Calculated properties

Tc<sub>3</sub>Co on top of a-SiO<sub>2</sub> was studied in r²SCAN (remark: a learned potential made the glass), where its effective work function equals 4.32 eV, its work function of the parted electrode equals 4.31 eV and its unrelaxed work of separation equals 1.33 J/m².
hexagonal ruthenium(0001) with a CsCl-type thorium monotelluride (111) overlayer was studied in r2SCAN+rVV10, where its work of separation equals 3.32 J/m², its shortest distance across equals 2.73 Å and its contact potential equals -2.30 eV.
Within r2SCAN+rVV10, tetragonal Ba<sub>4</sub>Sb<sub>2</sub>O(101) with a hexagonal cadmium selenide (11-20) overlayer is found to have a work of separation of 0.918 J/m², a shortest distance across of 2.17 Å and an interface dipole of 2.44 eV.
γ-Bi<sub>2</sub>MoO<sub>6</sub>(110) with a rhombohedral cadmium cyanamide (01-12) overlayer was studied in r2SCAN+rVV10, where its work of separation equals 0.549 J/m², its shortest distance across equals 2.24 Å and its interface dipole equals -0.199 eV.
the α-NdB<sub>3</sub>O<sub>6</sub>(10-1)/trigonal CaZn<sub>2</sub>As<sub>2</sub>(10-11) interface was studied in r2SCAN+rVV10 with HSE06 band edges (remark: 4f levels left out), where its valence offset (film less substrate) equals -4.18 eV and its conduction offset (film less substrate) equals 2.05 eV.
the tantalum nitride (11-20) [P-6m2]/orthorhombic Bi<sub>2</sub>TeO<sub>5</sub>(100) contact was studied in r2SCAN+rVV10 with HSE06 band edges (remark: this method failed a lab check: a barrier's change between two metals on one substrate), where its electron barrier equals 1.75 eV and its hole barrier equals 1.34 eV.
Within r2SCAN+rVV10, rhombohedral indium monoselenide (0001) with a trigonal bismuth phosphate (0001) overlayer is found to have a work of separation of 0.278 J/m², a shortest distance across of 2.99 Å and an interface dipole of 0.373 eV.
hexagonal rhenium(0001) with a tetragonal yttrium disilicide (001) overlayer was studied in r2SCAN+rVV10, where its work of separation equals 3.78 J/m², its shortest distance across equals 2.35 Å and its contact potential equals -0.509 eV.
Within r2SCAN+rVV10 with HSE06 band edges, the trigonal InSiTe<sub>3</sub>(0001)/hexagonal molybdenum ditelluride (0001) interface is found to have a valence offset (film less substrate) of -0.295 eV and a conduction offset (film less substrate) of -0.630 eV.
Within r2SCAN+rVV10, silica(0001) (quartz structure) covered by CuPd(110) (remark: this method failed a lab check: a work of adhesion's change between two substrates) is found to have a work of separation of 0.390 J/m², a work of adhesion (at most twice the metal's surface energy) of 0.386 J/m² and a contact angle of 143 degrees.
tetragonal InGaAs<sub>2</sub>(100) [zincblende (110)] with an orthorhombic BaPd(010) overlayer was studied in r2SCAN+rVV10 (remark: this method failed a lab check: work of separation), where its work of separation equals 1.03 J/m².
the cubic lanthanum hexaboride (111)/rocksaline MgMoN<sub>2</sub>(10-10) contact, lattice match 2 was studied in r2SCAN+rVV10 with HSE06 band edges (remark: this method failed a lab check: a barrier's change between two metals on one substrate), where its electron barrier equals 1.37 eV and its hole barrier equals -0.0881 eV.